* Sr-Ir-Ag compound Sr2Ir3Ag (R-3m, rhombohedral): DFT-PBEsol elastic constant C33 191.2 GPa, elastic constant C44 49.30 GPa, intraband plasma frequency ω_p (isotropic average) 3.422 eV, basal-plane Drude plasma energy ħω_p 4.003 eV, ħω_p,c 1.755 eV, direction-averaged ρλ 13.74 10⁻¹⁶ Ω m²
* SrIn2Ag3 (P6/mmm): DFT-PBEsol elastic constant C33 132.2 GPa, elastic constant C44 30.25 GPa, intraband plasma frequency ω_p (isotropic average) 5.030 eV, basal-plane Drude plasma energy ħω_p 4.371 eV, ħω_p,c 6.140 eV, direction-averaged ρλ 14.96 10⁻¹⁶ Ω m²